formula  space group  method  result
La2Ni15Au2  R-3m  DFT (r2SCAN)  formation energy per atom -0.11 eV/atom
Ni2Sn5  C2/c  DFT (r2SCAN)  atomic volume 20.7 A^3/atom
C2H7N11  P-1  r²SCAN+rVV10  2p orbital population per C atom (occupied states) 1.9; band center ε_2p − E_VBM of occupied C states -6.14 eV; 1s orbital population per H atom (occupied states) 0.5; band center ε_1s − E_VBM of occupied H states -7.46 eV; 2p orbital population per N atom (occupied states) 3.4; band center ε_2p − E_VBM of occupied N states -4.51 eV
Mo3SCl7  Cm  r²SCAN+U+rVV10  average electron effective mass 2.60 m_0
Pd5AgAs2  Immm  DFT (r2SCAN)  CIELAB lightness L* 80; a* value 2; CIELAB b* 11; CIELAB chroma C* 11
Cs2YbCl4  I4/mmm  r²SCAN+rVV10  C11 53.4 GPa; C12 6.4 GPa; C13 9.5 GPa; C33 44.3 GPa; C44 3.9 GPa; C66 9.0 GPa
BaSrPd  C2/m  r²SCAN+rVV10  width of the energy range where the principal components of Re ε differ in sign 0.00 eV; average interband contribution to Im(ε) in the 800–2500 nm range 22
TlHCl2  I4/mcm  r²SCAN+rVV10  conduction-band effective mass parallel to the ab plane 0.50 m_0; electron effective mass along c 0.25 m_0
MgNiP  P4/nmm  DFT (r2SCAN)  3d-projected local density of states at the Fermi level per eV per nickel atom 0.81; 3p-projected local density of states at the Fermi level per eV per phosphorus atom 0.49
BaCaAuTe3  Cmcm  r²SCAN+rVV10  5d-projected local density of states at the Fermi level per eV per barium atom 0.13; 3d-projected local density of states at the Fermi level per eV per calcium atom 0.14; 5d-projected local density of states at the Fermi level per eV per gold atom 0.43; 5s-projected local density of states at the Fermi level per eV per tellurium atom 0.006; 5p-projected local density of states at the Fermi level per eV per tellurium atom 0.78
PbBi2Se4  R-3m  r²SCAN+rVV10 shifted to the HSE06 gap  refractive index perpendicular to the c axis at 589 nm 5.93; refractive index along the c axis at 589 nm 4.77
C10H6O4  P2_1/c  hybrid DFT (HSE06)  theoretical smallest direct band-gap energy E_g,dir 2.54 eV; theoretical E_g (with SOC) 2.51 eV
Sc6IrGa2  Immm  DFT (r2SCAN)  smallest gallium–gallium separation d_min 2.43 Å; Sc–Ga nearest-neighbor distance 2.68 Å; Sc–Ir nearest-neighbor distance 2.70 Å
C4H12O14P2Zn  P-1  hybrid DFT (HSE06)  theoretical electronic band gap 6.24 eV
ScHf2Zr  R3m  DFT (r2SCAN)  electric field gradient V_zz at Sc -0.82 ×10²¹ V/m²; η of the EFG at Sc 0.00; magnitude of C_Q(Sc) 4.38 MHz; maximum scandium nuclear quadrupole resonance (NQR) frequency 0.939 MHz; electric field gradient V_zz at Zr 3.07 ×10²¹ V/m²; η of the EFG at Zr 0.00
Ca3CeTi4O12  Pm  r²SCAN+U  average atomic basin volume of calcium from Bader analysis 11.5 Å^3; average atomic basin volume of cerium from Bader analysis 16.3 Å^3; average atomic basin volume of titanium from Bader analysis 6.9 Å^3; average atomic basin volume of oxygen from Bader analysis 12.6 Å^3
Bi2NiZrO6  P2_1/c  r²SCAN+U  Neel temperature 6.5 K; magnetic transition temperature from mean-field theory (MFT) 10 K; Weiss temperature θ_W -8.3 K; spin wave (SW) bandwidth W_SW 2.8 meV; highest magnon speed 1.9 km/s
Ac2HfO2N2  I4/mmm  r²SCAN + SOC  electronic band gap at the r2SCAN+SOC level 1.25 eV
Th2PuS3  C2/m  DFT (r2SCAN)  electronic DOS at the Fermi energy 0.67 per eV per atom
MnInIBr4  C2/m  r²SCAN+U+rVV10  electric field gradient V_zz at Mn -2.59 ×10²¹ V/m²; η of the EFG at Mn 0.40; magnitude of C_Q(Mn) 20.7 MHz; maximum manganese nuclear quadrupole resonance (NQR) frequency 6.02 MHz; electric field gradient V_zz at In -10.9 ×10²¹ V/m²; η of the EFG at In 0.59
Sc6GeSi2S3  C2/m  DFT (r2SCAN)  CIELAB lightness L* 72; a* value -1; CIELAB b* 6; CIELAB chroma C* 6
YNiGa  Pnma  DFT (r2SCAN)  bulk modulus 98 GPa
Cs2VBr4  I4/mmm  r²SCAN+U+rVV10 shifted to the HSE06 gap  direct optical absorption onset E_onset at 1 μm⁻¹ 5.26 eV; theoretical absorption edge offset above E_g 1.47 eV; direct optical absorption onset E_onset at 10 μm⁻¹ 5.42 eV; direct-transition absorption coefficient α(589 nm) 0.00 per μm; ideal solar cell efficiency for a 0.5 μm thick absorber with direct absorption only 0.0 %
Er2Au  Pnma  DFT (r2SCAN)  CIELAB lightness L* 77; a* value -2; CIELAB b* 6; CIELAB chroma C* 7